Simulation summary

| compound | symmetry | case | method | formation energy [eV] |
|---|---|---|---|---|
| Ir₄MgSr₂Ge₃ | P4̄m2 | neutral Ir vacancy (site 1 of 3), 30-atom supercell, elemental reference states | r2SCAN | 1.67 |